DFT results

Within r2SCAN, Zr2Co3Pt3 [Pmmm] is found to have a ⟨q_Bader⟩(Zr) of 1.75 e, a ⟨q_Bader⟩(Co) of -0.08 e and a ⟨q_Bader⟩(Pt) of -1.08 e. ν-DyBO3 was studied in r2SCAN, where its ⟨q_Bader⟩(Dy) equals 2.27 e, its ⟨q_Bader⟩(B) equals 2.41 e and its ⟨q_Bader⟩(O) equals -1.56 e.